Formula & Space group & Method & Remark & Result \\
\hline
MgLaPt$_2$Zn$_2$ & P-3m1 & GGA-PBEsol & - & lowest optical phonon at the zone centre (negative if imaginary) 62.09 cm⁻¹ \\
CdHgZn$_2$Se$_3$Te & P1 & HSE06 hybrid DFT & - & highest zone-centre vibration of the computed cell 205.3 cm⁻¹; energy of mixing from Cd2Zn2Se3Te and Hg2Zn2Se3Te in the C2 structure 0.237 meV/atom \\
Pd$_3$Pt$_2$AuIn$_6$ & Immm & r2SCAN meta-GGA & - & bulk modulus 132 GPa \\
copper iron diselenide & P-4m2 & r2SCAN+rVV10 & not the ground state & formation energy -0.26 eV per atom \\